Simulation summary

According to transition-state theory on r2SCAN+rVV10, a single Sb adatom on clean TaC(100) (remark: this method missed its lab check on barriers) has a site-to-site jump frequency per path along the easiest direction at 25 °C of 3.6e-05 s⁻¹, a site-to-site jump frequency per path along the easiest direction at 100 °C of 0.073 s⁻¹, a site-to-site jump frequency per path along the easiest direction at 250 °C of 430 s⁻¹ and a site-to-site jump frequency per path along the easiest direction at 400 °C of 53000 s⁻¹.

According to transition-state theory on RPBE, an isolated B adatom on Ti(0001) (remark: the same calculation in r2SCAN+rVV10 missed its lab check on barriers; the adatom is metastable, as it's lower once it enters or rearranges the surface; the prefactor is assumed, and may be tenfold off) has a site-to-site jump frequency per path along the easiest direction at 25 °C of 6.9e+08 s⁻¹, a site-to-site jump frequency per path along the easiest direction at 100 °C of 5.4e+09 s⁻¹, a site-to-site jump frequency per path along the easiest direction at 250 °C of 6.1e+10 s⁻¹ and a site-to-site jump frequency per path along the easiest direction at 400 °C of 2.5e+11 s⁻¹.

At the transition-state theory on RPBE with r2SCAN+rVV10's prefactor level, an isolated Cl adatom on Cu(110) (remark: the same calculation in r2SCAN+rVV10 missed its lab check on barriers) shows a site-to-site jump frequency per path along the easiest direction at 25 °C of 4.8e+07 s⁻¹, a site-to-site jump frequency per path along the easiest direction at 100 °C of 4.5e+08 s⁻¹, a site-to-site jump frequency per path along the easiest direction at 250 °C of 5.8e+09 s⁻¹ and a site-to-site jump frequency per path along the easiest direction at 400 °C of 2.4e+10 s⁻¹.

At the transition-state theory on r2SCAN+rVV10 with PBEsol's prefactor level, a single Au atom adsorbed on the Rh(111) surface at a biaxial tensile strain of 1.5% (remark: not checked against measurements; the slab's magnetism may be an artefact) shows a site-to-site jump frequency per path along the easiest direction at 25 °C of 6.2e+09 s⁻¹ and a site-to-site jump frequency per path along the easiest direction at 100 °C of 1.8e+10 s⁻¹.

At the transition-state theory on RPBE with r2SCAN+rVV10's prefactor level, an isolated Cl adatom on Ag(110) (remark: the same calculation in r2SCAN+rVV10 missed its lab check on barriers; only a scale, as the barrier is under 3 kT) shows a site-to-site jump frequency per path along the easiest direction at 400 °C of 1.9e+10 s⁻¹.

According to transition-state theory on RPBE with r2SCAN+rVV10's prefactor, an isolated Y adatom on Pt(111) (remark: the same calculation in r2SCAN+rVV10 missed its lab check on barriers) has a site-to-site jump frequency per path along the easiest direction at 25 °C of 1e+10 s⁻¹, a site-to-site jump frequency per path along the easiest direction at 100 °C of 2.9e+10 s⁻¹ and a site-to-site jump frequency per path along the easiest direction at 250 °C of 9.8e+10 s⁻¹.

According to transition-state theory on RPBE, a single Al atom adsorbed on the Ni(111) surface at a biaxial tensile strain of 1.5% (remark: not checked against measurements; only a scale, as the barrier is under 3 kT) has a site-to-site jump frequency per path along the easiest direction at 100 °C of 2.6e+11 s⁻¹, a site-to-site jump frequency per path along the easiest direction at 250 °C of 5.2e+11 s⁻¹ and a site-to-site jump frequency per path along the easiest direction at 400 °C of 7.7e+11 s⁻¹.

According to transition-state theory on PBEsol, a lone Si adatom on the H-terminated diamond(111) surface, one H per top-layer C atom (remark: the same calculation in r2SCAN+rVV10 missed its lab check on barriers; the prefactor is assumed, and may be tenfold off; only a scale, as the barrier is under 3 kT) has a site-to-site jump frequency per path along the easiest direction at 25 °C of 4.8e+11 s⁻¹, a site-to-site jump frequency per path along the easiest direction at 100 °C of 1e+12 s⁻¹, a site-to-site jump frequency per path along the easiest direction at 250 °C of 2.5e+12 s⁻¹ and a site-to-site jump frequency per path along the easiest direction at 400 °C of 4.5e+12 s⁻¹.